First-principles data

Within PBEsol, Sn at the Σ5 symmetric tilt grain boundary on the (310) plane with [001] tilt axis in fcc Au (Γ = 1/0.54 atoms/nm²) (remark: the same calculation in r2SCAN missed its lab check) is found to have a segregation energy from a substitutional site in bulk Au (negative if bound) (most stable site) of -0.65 eV.